At the TM level, Zr on the Ca site in tetragonal Al₅CaRh (space group P4/mmm) (sublattice concentration 1/4) shows a density of electronic states g(E) within roughly 0.4 eV on either side of the Fermi level of 0.302 states/eV per atom.

According to MS-PBEl, Cl substituting for N in LaNiN (space group P42/mmc) (1 in 8) has a density of electronic states g(E) within roughly 0.4 eV on either side of the Fermi level of 0.447 states/eV per atom.

According to SOGGA, a neutral Zr-on-Ti antisite in tetragonal MgTiZr₂ (space group P4/mmm) (36-atom supercell) has a density of electronic states g(E) within roughly 0.4 eV on either side of the Fermi level of 0.956 states/eV per atom.

At the rMS-RPBEl level, Lu substituting for V in V (space group Im-3m) (1 in 32) shows a density of electronic states g(E) within roughly 0.4 eV on either side of the Fermi level of 1.567 states/eV per atom.

According to r2SCAN+rVV10, rhombohedral S₉SeTa₂W₃ (space group R3m) has a density of electronic states g(E) within roughly 0.4 eV on either side of the Fermi level of 0.267 states/eV per atom.

According to HISS, a neutral Ta-on-Mo antisite in orthorhombic MoS₃TaTe (space group Imm2) (24-atom supercell) (remark: doubtful: the cells may differ in a second way, such as a distortion that only some of them made, so their differences needn't come from the stated change) has a density of electronic states g(E) within roughly 0.4 eV on either side of the Fermi level of 0.254 states/eV per atom.

At the PBEsol level, Zr on the Ir site in D019 Ir₃Mo (5.56% Zr-doped) shows a density of electronic states g(E) within roughly 0.4 eV on either side of the Fermi level of 0.684 states/eV per atom.

According to AM05, As on the Si site (10-fold site) in rhombohedral AuCo₂Si₄ (space group R-3m) (sublattice concentration 1/16) has a density of electronic states g(E) within roughly 0.4 eV on either side of the Fermi level of 0.381 states/eV per atom.

According to LDA, trigonal IrSn (space group P-3m1) has a density of electronic states g(E) within roughly 0.4 eV on either side of the Fermi level of 0.439 states/eV per atom.

At the r2SCAN level, Al on the Pt site in tetragonal In₄MgPt (space group I4/mcm) (sublattice concentration 1/4) shows a density of electronic states g(E) within roughly 0.4 eV on either side of the Fermi level of 0.283 states/eV per atom.

According to r2SCAN, a neutral Nb vacancy in LaNbSi3 (space group P63/mmc) (30-atom cell) has a density of electronic states g(E) within roughly 0.4 eV on either side of the Fermi level of 0.398 states/eV per atom.

According to vdW-DF2, S substituting for Se in Zr3Zn4Se (space group I4/mcm) (1 in 4) has a density of electronic states g(E) within roughly 0.4 eV on either side of the Fermi level of 0.506 states/eV per atom.

At the r2SCAN level, orthorhombic NbPd₃ (space group Pmmn) shows a density of electronic states g(E) within roughly 0.4 eV on either side of the Fermi level of 0.555 states/eV per atom.

According to LDA, Hf on the Pd site in delafossite CoO₂Pd (sublattice concentration 1/7) has a density of electronic states g(E) within roughly 0.4 eV on either side of the Fermi level of 0.342 states/eV per atom.

At the optB88-vdW level, trigonal Hf₄S₉TeZr (space group P3m1) shows a density of electronic states g(E) within roughly 0.4 eV on either side of the Fermi level of 0.206 states/eV per atom.

At the r2SCAN level, monoclinic Al₂PdPt₈ (space group C2/m) shows a density of electronic states g(E) within roughly 0.4 eV on either side of the Fermi level of 0.665 states/eV per atom.

At the EV93 level, a neutral In vacancy defect (site 1 of 2) in orthorhombic As₂GaIn₃N₂ (space group Amm2) (32-atom supercell) shows a density of electronic states g(E) within roughly 0.4 eV on either side of the Fermi level of 0.298 states/eV per atom.

According to LDA, As substituting for Al in gamma-TiAl (space group P4/mmm) (1 in 16) has a density of electronic states g(E) within roughly 0.4 eV on either side of the Fermi level of 0.869 states/eV per atom.

According to r2SCAN, Sb on the Si site in tetragonal Cu₂GeLaSi (space group I4mm) (sublattice concentration 1/5) has a density of electronic states g(E) within roughly 0.4 eV on either side of the Fermi level of 0.240 states/eV per atom.

At the PBEsol level, Tl on the Ga site in monoclinic GaPt₄Zn₃ (space group C2/m) (sublattice concentration 1/4) shows a density of electronic states g(E) within roughly 0.4 eV on either side of the Fermi level of 0.222 states/eV per atom.

According to HISS, monoclinic Ag₅Al₃ (space group Cm) has a density of electronic states g(E) within roughly 0.4 eV on either side of the Fermi level of 0.177 states/eV per atom.

According to r2SCAN+SOC, Ti23SbAl8C16 (space group P3m1) has a density of electronic states g(E) within roughly 0.4 eV on either side of the Fermi level of 0.315 states/eV per atom.

At the TM level, a neutral Si vacancy defect in tetragonal CaCoIrSi₂ (space group I-4m2) (25-atom supercell) shows a density of electronic states g(E) within roughly 0.4 eV on either side of the Fermi level of 0.523 states/eV per atom.

At the PBEsol level, Al on the Si site in tetragonal CoSiZr (space group P4/nmm) (sublattice concentration 1/8) shows a density of electronic states g(E) within roughly 0.4 eV on either side of the Fermi level of 0.758 states/eV per atom.

At the WC level, Au on the Ru site (site 4 of 6) in trigonal Co₃MoRu₆ (space group P3m1) (16.7% Au-doped) shows a density of electronic states g(E) within roughly 0.4 eV on either side of the Fermi level of 1.080 states/eV per atom, a spin polarization near the Fermi level of -6.90 %, a net spin magnetisation per cell of 3.475 μB and a highest spin moment of any atom of 1.418 μB.

According to r2SCAN, Sb on the Fe site in CuAl2-type BFe₂ (sublattice concentration 1/16) has a density of electronic states g(E) within roughly 0.4 eV on either side of the Fermi level of 0.502 states/eV per atom, a spin polarization near the Fermi level of -42.35 %, a net spin magnetisation per cell of 33.03 μB and a highest spin moment of any atom of 2.577 μB.

At the HSE06 level, a neutral Ba vacancy (site 1 of 4) in Ba8SrPt4 (space group P-1) (26-atom cell) shows a density of electronic states g(E) within roughly 0.4 eV on either side of the Fermi level of 0.598 states/eV per atom.

At the LAK level, a neutral Mg vacancy (site 1 of 2) in Mg7TiH16 (space group Fm-3m) (24-atom cell) shows a density of electronic states g(E) within roughly 0.4 eV on either side of the Fermi level of 0.163 states/eV per atom, a net spin magnetisation per cell of 0.578 μB and a highest spin moment of any atom of 0.382 μB.

At the mBEEF level, tetragonal In₂Sc₉Zr (space group P4/mmm) shows a density of electronic states g(E) within roughly 0.4 eV on either side of the Fermi level of 1.269 states/eV per atom.

At the PBEsol level, a neutral F vacancy defect in tetragonal BaFGaSb (space group P4/nmm) (32-atom supercell) shows a density of electronic states g(E) within roughly 0.4 eV on either side of the Fermi level of 0.251 states/eV per atom.

According to r2SCAN, Sn on the Al site in tetragonal AlGaNP (space group P-4m2) (sublattice concentration 1/8) has a density of electronic states g(E) within roughly 0.4 eV on either side of the Fermi level of 0.064 states/eV per atom.

At the OFR2 level, tetragonal Ag₁₂GaSn₃ (space group P4/mmm) shows a density of electronic states g(E) within roughly 0.4 eV on either side of the Fermi level of 0.308 states/eV per atom.